Compound, Space group, Theory, Remark, Result
Ti7RuSi8O28, "P1, no. 1", r²SCAN+U, the magnetic order is undecided, largest atomic moment 0.72 μB; magnetisation 0.00 T; lead of parallel spins over the best other order -4 meV per magnetic atom
Cr8Hf7MoF48, "I4/mmm, no. 139", r²SCAN+U, the magnetic order is undecided, largest atomic moment 3.16 μB; magnetisation 0.03 T; size of the spin polarisation at Fermi level 12 %; lead of parallel spins over the best other order -10 meV per magnetic atom
Zr15NbO32, I222, r²SCAN, the magnetic order is undecided, largest atomic moment 0.47 μB; magnetisation 0.02 T; lead of parallel spins over the best other order 0.0 meV per magnetic atom
Mn3Pt7, "C2/m, no. 12", r²SCAN, -, largest atomic moment 4.11 μB; magnetisation 0.00 T; size of the spin polarisation at Fermi level 0.00 %; lead of parallel spins over the best other order -68 meV per magnetic atom
Mn24ZrSi7O32F16, "Cm, no. 8", r²SCAN+U, -, largest atomic moment 4.23 μB; magnetisation 0.00 T; lead of parallel spins over the best other order -24 meV per magnetic atom
Zr8Ge7RuO32, "C2, no. 5", r²SCAN, -, largest atomic moment 1.03 μB; magnetisation 0.00 T; lead of parallel spins over the best other order -2 meV per magnetic atom
Gd2O2Se, "P-3m1, no. 164", r²SCAN, -, largest atomic moment 6.86 μB; magnetisation 0.00 T; lead of parallel spins over the best other order -6 meV per magnetic atom
Nd5Ir2Bi, "I4/mcm, no. 140", r²SCAN, 4f moments left out, largest atomic moment 0.02 μB; magnetisation 0.02 T; size of the spin polarisation at Fermi level 8 %